DFT results

Formula, Symmetry, Functional, Remark, Result
Sc2GaAl2N5, R-3m, r2SCAN meta-GGA, without LO-TO splitting, ω_max(Γ) 765 cm^-1
TiAlRu2, C2/m, HSE06 hybrid DFT, -, calculated band gap 0.00 eV
Co2PdPt5, "I4/mmm, no. 139", r2SCAN meta-GGA, -, DOS within ~0.2 eV of E_F 0.774 states/eV per atom; spin polarization near the Fermi level -19.48 %; maximum local spin moment 2.278 μB
Zr8MgAl, "P4/m, no. 83", PET-OMat-S (machine-learned potential), -, G_VRH 34.73 GPa; E_Hill 90.73 GPa; elastic stiffness c11 117.1 GPa; elastic stiffness c12 45.57 GPa; elastic stiffness c13 68.35 GPa; elastic stiffness c33 104.0 GPa